With r2SCAN meta-GGA, we obtain for orthorhombic ZnSO₄ (zinc sulfate) (Cmcm) an E above hull of 0.0 meV/atom, a cohesive energy per atom of 4.20 eV atom⁻¹ and a crystal density of 4.03 g/cm³. When ZnSO4 (Pnma) is measured, the cohesive energy is 2389 kJ/mol (atomisation enthalpy at 298 K). When ZnSO4 (zinkosite, Pnma) is measured, the density is 3.883 g/cm³ (298 K).

Calculations on monoclinic Ti₂GaGe (P2₁/m) with r2SCAN meta-GGA yield a Fermi-level DOS projected onto Ti 3d orbitals (per eV per Ti atom) of 0.88, a Fermi-level DOS projected onto Ga 4s orbitals (per eV per Ga atom) of 0.003, a Fermi-level DOS projected onto Ga 4p orbitals (per eV per Ga atom) of 0.083, a Fermi-level DOS projected onto Ge 4s orbitals (per eV per Ge atom) of 0.003 and a Fermi-level DOS projected onto Ge 4p orbitals (per eV per Ge atom) of 0.052.

With r2SCAN meta-GGA, we obtain for orthorhombic Sc₆Cu₅ (Immm) a spectral position of the reflectivity minimum of 460 nm and a dip reflectivity R_dip of 33 %.

With r2SCAN meta-GGA, we obtain for tetragonal Ca₂YW₂O₈(AsO₄) (I4₁/a) a bulk modulus B0 of 112 GPa.

Calculations on monoclinic Ti₂Pd₄Cu₃ (C2/m) with r2SCAN meta-GGA yield a plasma energy of 3.34 eV, an rms band velocity at the Fermi level of 3.23 ×10⁵ m/s, a ρ0 × λ of 15.2 ×10⁻¹⁶ Ω m², a smallest principal plasma frequency of 2.80 eV, a largest intraband plasma frequency of 3.64 eV and an electrical resistivity times electron mean free path (ρ·λ) for transport along the best axis of 12.6 ×10⁻¹⁶ Ω m².

With r²SCAN+U, we obtain for monoclinic Sr₂FeAs₂O₆ (C2/m) a μ_Fe of 3.43 μ_B.

Calculations on tetragonal CuAgZn₆ (P4/mmm) with r2SCAN meta-GGA yield an atomic volume of 13.9 Å3/atom.

Calculations on monoclinic Ra₂HIO₆ (Cm) with r2SCAN meta-GGA yield a Vzz at the Ra nucleus of 13.8 ×10²¹ V/m², an EFG asymmetry (Ra) of 0.35, a Vzz at the H nucleus of 4.08 ×10²¹ V/m², an EFG asymmetry (H) of 0.03, a modulus of the hydrogen nuclear quadrupole coupling e²Qq/h of 0.282 MHz and a highest zero-field quadrupole resonance frequency of the H nuclei of 0.214 MHz.

With r²SCAN + SOC, we obtain for triclinic RuW₂Se₄ (P1̄) a spin-orbit-induced spin splitting in the valence band of 0.00 meV, an α (VB spin splitting) of 0.00 eV Å, a conduction band spin-splitting energy of 0.00 meV and a CB spin-splitting coefficient α of 0.00 eV Å.

With r2SCAN meta-GGA, we obtain for Lu2WO6 (P212121) an E(VB) − E(VB−1) of 0.00 eV.

Calculations on rhombohedral K₂SrNb₆Cl₁₈ (R3̄) with r2SCAN meta-GGA yield a r²SCAN energy gap without spin-orbit interaction of 1.19 eV.

Calculations on TaV2Au2 (I4/mmm) with r2SCAN meta-GGA yield a modulus of the vanadium nuclear quadrupole coupling e²Qq/h of 0.981 MHz and a highest zero-field quadrupole resonance frequency of the V nuclei of 0.210 MHz.